NbIr3 (Pm-3m), Ag substituting for Nb, 25% Ag / DFT-PBEsol / density of states within about 0.4 eV of the Fermi energy: 0.714 states/eV per atom
PtPd6Au (P4/mmm), neutral vacancy on the Pd sublattice (V_Pd) (next to 4 Au and 8 Pd), 32-atom cell / DFT-HSE06 / density of states within about 0.4 eV of the Fermi energy: 1.030 states/eV per atom
HfRh2Ga (P4/mmm), neutral N interstitial, 32-atom cell / BEEF-vdW / density of states within about 0.4 eV of the Fermi energy: 0.420 states/eV per atom
MgPd3Au3 (P63/m) / DFT-HSE06 / density of states within about 0.4 eV of the Fermi energy: 0.229 states/eV per atom
Zr2Co2Ni (Immm) / DFT-r2SCAN / density of states within about 0.4 eV of the Fermi energy: 1.076 states/eV per atom
Ca2ScPd3As4 (P-4m2), Zr substituting for Sc, 1 in 4 / DFT-r2SCAN / density of states within about 0.4 eV of the Fermi energy: 0.345 states/eV per atom
TaMo7N8 (Cm), P substituting for N (P_N) (site 5 of 6), 1 in 16 / DFT-HSE06 / density of states within about 0.4 eV of the Fermi energy: 0.276 states/eV per atom
ZrPdNiSn (F-43m), neutral Ni antisite on the Sn site (Ni_Sn), 32-atom cell / DFT-PBEsol / density of states within about 0.4 eV of the Fermi energy: 0.561 states/eV per atom
ZrNi2Si2 (I4/mmm), Fe substituting for Ni (Fe_Ni), 1 in 10 / HSE12s / density of states within about 0.4 eV of the Fermi energy: 0.355 states/eV per atom
SrCa2Pd2 (P4/mbm), Pt substituting for Pd (Pt_Pd), 1 in 12 / r2SCAN+rVV10 / density of states within about 0.4 eV of the Fermi energy: 0.399 states/eV per atom
ordered PtS0.6Se1.2Te0.2 (P3m1), neutral Li interstitial defect (Li_i), 45-atom cell / DFT (LDA) / density of states within about 0.4 eV of the Fermi energy: 0.306 states/eV per atom
LiLaSn2 (Cmcm) / DFT-HSE06 / density of states within about 0.4 eV of the Fermi energy: 0.232 states/eV per atom
D019 WCo3 (P63/mmc), Mg substituting for W, 1 in 6 / DFT-r2SCAN / density of states within about 0.4 eV of the Fermi energy: 0.782 states/eV per atom / degree of spin polarisation around E_F: -36.09 % / cell spin magnetic moment: 9.523 μ_B / largest on-site spin moment: 0.773 μ_B
NaRuBi2O6 (R3) / rev-vdW-DF2 / density of states within about 0.4 eV of the Fermi energy: 0.494 states/eV per atom
Ta2Ru (P-3m1) / r2SCAN+SOC / density of states within about 0.4 eV of the Fermi energy: 0.429 states/eV per atom
La3PdIn11 (P4/mmm), neutral In vacancy (site 3 of 4), 30-atom cell / DFT-PBEsol / density of states within about 0.4 eV of the Fermi energy: 0.463 states/eV per atom
LaPt2B (P3_212) / TM / density of states within about 0.4 eV of the Fermi energy: 0.324 states/eV per atom
HfTaNb6 (Amm2), neutral Ta-on-Nb antisite (site 2 of 4), 32-atom cell / DFT-r2SCAN / density of states within about 0.4 eV of the Fermi energy: 1.334 states/eV per atom
CsCl-type VRu, Bi substituting for Ru (Bi_Ru), 1 in 16 / HSE03 / density of states within about 0.4 eV of the Fermi energy: 0.959 states/eV per atom
β-Ti3Au (Pm-3n), Mo substituting for Au (Mo_Au), 1 in 8 / DFT-r2SCAN / density of states within about 0.4 eV of the Fermi energy: 1.145 states/eV per atom
NbMoCuAl3 (P6_3mc) / DFT-HSE06 / density of states within about 0.4 eV of the Fermi energy: 0.261 states/eV per atom
TiO (titanium(II) oxide) (P-62m) / optB88-vdW / density of states within about 0.4 eV of the Fermi energy: 0.245 states/eV per atom
CdI2-type palladium ditelluride, Ir substituting for Pd (Ir_Pd), 16.7% Ir / HSEsol / density of states within about 0.4 eV of the Fermi energy: 0.310 states/eV per atom
ordered Sr0.25Ca0.75Zn2 (Cm), neutral N interstitial defect (N_i), 36-atom cell / DFT-PBEsol / density of states within about 0.4 eV of the Fermi energy: 0.497 states/eV per atom
TaSn2 (P3_212), Ge substituting for Sn (Ge_Sn), 1 in 18 / BEEF-vdW / density of states within about 0.4 eV of the Fermi energy: 0.422 states/eV per atom
Ta2NbW5 (Pmm2) / DFT-r2SCAN / density of states within about 0.4 eV of the Fermi energy: 0.747 states/eV per atom
Ba2Ag2NiO2Se2 (I4/mmm), Sb substituting for Se, 1 in 8 / r2SCAN+rVV10 / density of states within about 0.4 eV of the Fermi energy: 0.249 states/eV per atom / degree of spin polarisation around E_F: -34.42 % / largest on-site spin moment: 1.573 μ_B
Ta8ScV15 (R-3m) / DFT-HSE06 / density of states within about 0.4 eV of the Fermi energy: 0.986 states/eV per atom
NiAs-type PtSn (P63/mmc) / BEEF-vdW / density of states within about 0.4 eV of the Fermi energy: 0.348 states/eV per atom
HfZr2S2Te2Se2 (Cm) / r2SCAN+D3(BJ) / density of states within about 0.4 eV of the Fermi energy: 0.178 states/eV per atom / ΔE_mix vs. Cm HfZr2S2Se4 and Cm HfZr2S2Te4: 5.016 meV/atom
TlCdSb (Pnma), neutral Cd antisite on the Tl site (Cd_Tl), 24-atom cell / DFT-PBEsol / density of states within about 0.4 eV of the Fermi energy: 0.215 states/eV per atom
BaCu3O4 (Cmmm), Mn substituting for Cu (Mn_Cu) (site 2 of 2), 1 in 12 / DFT-PBEsol (remark: doubtful: the moment doesn't fit the electron count, so bands are partly filled on this k-mesh) / density of states within about 0.4 eV of the Fermi energy: 0.311 states/eV per atom / degree of spin polarisation around E_F: -2.88 % / cell spin magnetic moment: 5.615 μ_B / largest on-site spin moment: 3.122 μ_B